Computed values

formula & space group & functional & remark & result \\
\hline
ErFe3Ge2 & P6/mmm, #191 & r2SCAN & 4f moments left out & maximum local magnetic moment 2.48 μB; μ_0M 0.00 T; absolute value of the spin polarization at E_F 0.00 %; magnetic energy difference ΔE = E_other − E_FM (lowest-energy other order) -72 meV per magnetic atom \\
Ag16CuCd8Si7O32 & P1 & r2SCAN & the magnetic order is undecided & maximum local magnetic moment 0.22 μB; μ_0M 0.01 T; magnetic energy difference ΔE = E_other − E_FM (lowest-energy other order) 0.0 meV per magnetic atom \\
Y17Zr6TiO36 & P1, #1 & r2SCAN & the magnetic order is undecided & maximum local magnetic moment 1.24 μB; μ_0M 0.01 T; magnetic energy difference ΔE = E_other − E_FM (lowest-energy other order) 0.0 meV per magnetic atom \\
Ca8GaCr7F40 & P-1, #2 & r2SCAN+U & the magnetic order is undecided & maximum local magnetic moment 2.38 μB; μ_0M 0.04 T; magnetic energy difference ΔE = E_other − E_FM (lowest-energy other order) -2 meV per magnetic atom \\
Hg8Cd3WTe12 & P1, #1 & r2SCAN+rVV10 & the magnetic order is undecided & maximum local magnetic moment 0.76 μB; μ_0M 0.00 T; absolute value of the spin polarization at E_F 0.00 %; magnetic energy difference ΔE = E_other − E_FM (lowest-energy other order) -2 meV per magnetic atom \\
FeHf14ZrO32 & P1 & r2SCAN0 & the magnetic order is undecided & maximum local magnetic moment 3.56 μB; μ_0M 0.09 T \\
spinel ZnFeCrO4 & Imma, #74 & r2SCAN+U & - & maximum local magnetic moment 4.00 μB; μ_0M 0.32 T; magnetic energy difference ΔE = E_other − E_FM (lowest-energy other order) -39 meV per magnetic atom \\
Ni9Pt2Sb & P4/mmm & r2SCAN & the magnetic order is undecided & maximum local magnetic moment 0.90 μB; μ_0M 0.47 T; absolute value of the spin polarization at E_F 62 %; magnetic energy difference ΔE = E_other − E_FM (lowest-energy other order) 4 meV per magnetic atom \\
Zr5Co4Ni & Cmcm, #63 & r2SCAN & - & maximum local magnetic moment 1.02 μB; μ_0M 0.00 T; absolute value of the spin polarization at E_F 0.00 % \\
TiZn4 & R-3m, #166 & r2SCAN & - & maximum local magnetic moment 0.66 μB; μ_0M 0.00 T; absolute value of the spin polarization at E_F 0.00 %; magnetic energy difference ΔE = E_other − E_FM (lowest-energy other order) -12.3 meV per magnetic atom \\
Hf7Zr8WO32 & I-42m & r2SCAN & the magnetic order is undecided & maximum local magnetic moment 0.92 μB; μ_0M 0.04 T; magnetic energy difference ΔE = E_other − E_FM (lowest-energy other order) 0.0 meV per magnetic atom \\
La27CrIr17 & P1, #1 & r2SCAN & the magnetic order is undecided & maximum local magnetic moment 3.79 μB; μ_0M 0.00 T; absolute value of the spin polarization at E_F 0.00 %; magnetic energy difference ΔE = E_other − E_FM (lowest-energy other order) -2 meV per magnetic atom \\
Fe3CoAl & Cm, #8 & r2SCAN & - & maximum local magnetic moment 2.89 μB; μ_0M 1.81 T; absolute value of the spin polarization at E_F 36 %; magnetic energy difference ΔE = E_other − E_FM (lowest-energy other order) 57 meV per magnetic atom \\
Hf3V3N & Fd-3m, #227 & r2SCAN+rVV10 & - & maximum local magnetic moment 1.07 μB; μ_0M 0.00 T; absolute value of the spin polarization at E_F 38 % \\
In32IrS31 & Cm, #8 & r2SCAN & - & maximum local magnetic moment 0.18 μB; μ_0M 0.00 T; magnetic energy difference ΔE = E_other − E_FM (lowest-energy other order) -6 meV per magnetic atom \\
Fe2Co3Si & P-3m1, #164 & r2SCAN & - & maximum local magnetic moment 3.14 μB; μ_0M 1.88 T; absolute value of the spin polarization at E_F 23 %; magnetic energy difference ΔE = E_other − E_FM (lowest-energy other order) 114 meV per magnetic atom \\
Sr5PdNb36O96 & Pm, #6 & r2SCAN & the magnetic order is undecided & maximum local magnetic moment 1.18 μB; μ_0M 0.01 T \\
Mn6AlGe & C2/m & r2SCAN+rVV10 & - & maximum local magnetic moment 3.54 μB; μ_0M 0.35 T; absolute value of the spin polarization at E_F 78 % \\
Rb8Li8Mg7RuO16 & Cm, #8 & HSEsol & - & maximum local magnetic moment 2.11 μB; μ_0M 0.00 T; magnetic energy difference ΔE = E_other − E_FM (lowest-energy other order) -2 meV per magnetic atom \\
Co2Ta9S6 & P-62m, #189 & r2SCAN+rVV10 & - & maximum local magnetic moment 0.95 μB; μ_0M 0.00 T; absolute value of the spin polarization at E_F 0.00 %; magnetic energy difference ΔE = E_other − E_FM (lowest-energy other order) -65 meV per magnetic atom \\
Cu16Cd7PdO32 & I-4, #82 & r2SCAN+U & - & maximum local magnetic moment 0.65 μB; μ_0M 0.04 T \\
V6CrSi & Pm-3, #200 & r2SCAN & - & maximum local magnetic moment 1.74 μB; μ_0M 0.02 T; absolute value of the spin polarization at E_F 6 %; magnetic energy difference ΔE = E_other − E_FM (lowest-energy other order) 88 meV per magnetic atom \\
YbRe3O12 & P63/m & r2SCAN & the magnetic order is undecided & maximum local magnetic moment 0.96 μB; μ_0M 0.04 T; magnetic energy difference ΔE = E_other − E_FM (lowest-energy other order) 0.0 meV per magnetic atom \\
Sc2Ti2N3 & C2/m, #12 & r2SCAN & - & maximum local magnetic moment 0.32 μB; μ_0M 0.16 T; absolute value of the spin polarization at E_F 30 %; magnetic energy difference ΔE = E_other − E_FM (lowest-energy other order) 12 meV per magnetic atom \\